Calculated properties

crystal	symmetry	system	functional	remark	result	expt.
BaLuTe$_2$F	P4/mmm	-	WC	-	formation energy from the elements -2.27 eV per atom	-
SnS3	P21/m	at 1.5 GPa	HSE06 hybrid DFT	-	photon energy at which the absorption coefficient reaches 10 μm⁻¹ 1.236 eV; optical reflectance for 589 nm light 41.63 %; refractive index at 589 nm 3.532; extinction coefficient k at 589 nm 1.915; refractive index at 193 nm 1.846; extinction coefficient k at 193 nm 1.771	-
InGaO$_3$	P6$_1$	-	HSE06 hybrid DFT	-	theoretical E$_g$^dir 3.623 eV	InGaO3 (β-Ga2O3 type, C2/m): band gap 3.3 eV (approximate)
ordered BCl$_{0.5}$Br$_{2.5}$	Pm	at 4 GPa	r2SCAN meta-GGA	-	theoretical energy band gap 3.70 eV	-
AlBN$_2$	P3m1	-	LAK	-	theoretical energy band gap 2.65 eV	-
L12 Pt3Ge	Pm-3m	-	HISS	-	theoretical energy band gap 0.00 eV	-
Ti$_3$MoRu$_3$Co	P4mm	-	MACE-MPA-0 (machine-learned potential)	-	C$_{44}$ 79.51 GPa; Voigt-Reuss-Hill Poisson ratio ν$_{VRH}$ 0.342; longitudinal acoustic velocity (polycrystalline average) 6.240 km s⁻¹; polycrystalline transverse sound velocity 3.061 km s⁻¹; Debye temperature derived from elastic moduli 421.8 K	-
Cd$_3$SiS$_2$F$_6$	P$\bar{3}$m1	on the lattice of Hg3SiS2F6	HSE06+D3	-	nearest-neighbor distance averaged over all atoms 1.980 Å; Cd-site bond length averaged over the 2 nearest neighbours 2.374 Å	-
ScHfTaO$_6$	P$\bar{3}$1c	-	DFT (PBEsol)	-	Debye temperature derived from elastic moduli 493.9 K	-
Zr6CrAs2	P-62m	-	HSE06 hybrid DFT	doubtful: it includes the strain energy of another functional's geometry	formation energy from the elements -0.55 eV per atom	-
CF4	Cmc21	at 1 GPa	r2SCAN+D3(BJ)	-	theoretical E$_g$^dir 10.58 eV	-
ordered Cs$_{0.5}$Rb$_{0.5}$CaSb	P4mm	-	DD-r2SCANH	-	theoretical energy band gap 2.67 eV	-